First-principles data

## ordered MgSe<sub>0.5</sub>Te<sub>0.5</sub> (#166), (11-20) facet, slab thickness = 12.1 Å
HSE06 results
ionisation energy: 5.3 eV

## V<sub>4</sub>FeGe<sub>3</sub> (#140), (101) facet, slab thickness = 8.5 Å
BEEF-vdW results
vacuum work function: 4.6 eV

## FeIr<sub>5</sub> (#65)
mBEEF results
density of electronic states g(E) within roughly 0.4 eV on either side of the Fermi level: 0.943 states/eV per atom
largest local spin magnetic moment μ<sub>spin</sub>: 3.207 μ_B

## LaMoCuAl5 (C2)
r²SCAN results
density of electronic states g(E) within roughly 0.4 eV on either side of the Fermi level: 0.468 states/eV per atom

## Ca<sub>3</sub>Cu<sub>2</sub>Al<sub>7</sub> (#12)
PBEsol results
density of electronic states g(E) within roughly 0.4 eV on either side of the Fermi level: 0.390 states/eV per atom

## Ca<sub>2</sub>Cu<sub>4</sub>AlGe<sub>3</sub> (#115), neutral vacancy on the copper sublattice (site 3 of 3), 30-atom supercell, referenced to the pure elements
r2SCAN+SOC results
remark: doubtful: it includes the strain energy of another functional's geometry
defect formation enthalpy ΔH<sub>f</sub>: 1.0 eV

## LaSc<sub>2</sub>Ga<sub>4</sub> (#71), (001) facet, slab thickness = 8.8 Å
r²SCAN results
vacuum work function: 3.3 eV

## ZrSnS2Se2 (C2/m), In substituting for Sn, 1 in 6
PET-OMAD-S+D3(BJ) (machine-learned potential) results
substitution energy E<sub>sub</sub>: 0.3 eV

## ordered Cs<sub>0.25</sub>Rb<sub>0.75</sub>Se<sub>3</sub> (#1)
PBEsol results
remark: doubtful: it relaxed to a cell whose proportions differ from the given one's by over 8%
mean atomic volume: 32 Å³/atom

## LuZn<sub>2</sub> (#74), (110) facet, slab thickness = 5.5 Å
HSE06 results
remark: doubtful: it includes the strain energy of another functional's geometry
surface formation energy: 1.5 J m-2

## CdRhF<sub>6</sub> (#148)
HSE06 results
remark: doubtful
computed width of the largest electronic gap close to E<sub>F</sub>: 2.202 eV

## Hf4SSe5Te2 (P3m1)
HSE06+D3(BJ) results
density of electronic states g(E) within roughly 0.4 eV on either side of the Fermi level: 0.118 states/eV per atom

## In4P3As (P3m1)
RS-DDH results
computed width of the largest electronic gap close to E<sub>F</sub>: 0.915 eV
computed HOMO-LUMO gap: 0.915 eV

## RbMgBiCl<sub>6</sub> (#149)
r²SCAN results
cell length a: 6.819 Å
unit-cell parameter c: 7.195 Å

## NaPt3O4 (Pm-3n), P substituting for O, 1 in 16
vdW-DF-cx results
density of electronic states g(E) within roughly 0.4 eV on either side of the Fermi level: 0.294 states/eV per atom

## Y<sub>2</sub>Ni<sub>3</sub> (#64)
LDA results
density of electronic states g(E) within roughly 0.2 eV on either side of the Fermi level: 0.732 states/eV per atom

## Ru<sub>2</sub>RhAl<sub>3</sub> (#164)
r²SCAN results
mean atomic volume: 13 Å³/atom

## Hf<sub>2</sub>TaS<sub>5</sub>Te (#156), neutral interstitial hafnium, 36-site supercell
HSE06+D3(BJ) results
density of electronic states g(E) within roughly 0.4 eV on either side of the Fermi level: 0.209 states/eV per atom

## NaScPb<sub>2</sub>O<sub>6</sub> (#146)
HSE12 results
computed width of the largest electronic gap close to E<sub>F</sub>: 2.313 eV
computed HOMO-LUMO gap: 2.313 eV

## CrPdAu<sub>2</sub> (#123)
LDA (VWN) results
magnetic moment: 1.0 μB per atom

## Fe<sub>6</sub>Pt<sub>5</sub>Ni (#71), (001) facet, slab thickness = 5.6 Å
EAM (force field) results
surface formation energy: 2.7 J m-2

## ZrRh<sub>3</sub>Ge<sub>2</sub> (#194)
HISS results
density of electronic states g(E) within roughly 0.4 eV on either side of the Fermi level: 0.216 states/eV per atom

## V<sub>5</sub>MoMn<sub>4</sub> (#123), (110) facet, slab thickness = 8.1 Å
HSE06 results
density of electronic states g(E) within roughly 0.2 eV on either side of the Fermi level: 0.517 states/eV per atom

## CaCo<sub>4</sub>Sn<sub>6</sub>, (001)-oriented film, thickness t ≈ 9 Å (ordered-cell indices)
HSE06 results
computed band gap E<sub>g</sub>: 0.0 eV